With RPBE on r2SCAN geometries, we obtain for V solute in NbSi$_{2}$ (space group P6$_{2}$22, #180) (chemical potentials bounded by the elemental phases or spontaneous vacancy formation, competing compounds not considered) (remark: the same calculation in r2SCAN missed its lab check; this route is in doubt) an equilibrium activation energy for diffusion by the Nb vacancy mechanism, relative to its most stable site (Nb-rich limit) of 8.20 eV and an equilibrium activation energy for diffusion by the Nb vacancy mechanism, relative to its most stable site (Si-rich limit) of 6.62 eV.